Calculated properties

- Sn2S3Te (Pm), germanium atom occupying a tin lattice site (Ge(Sn)) (site 2 of 4), on 1 of 8 sublattice sites: rVV10 density of states within about 0.4 eV of the Fermi level 0.275 states/eV per atom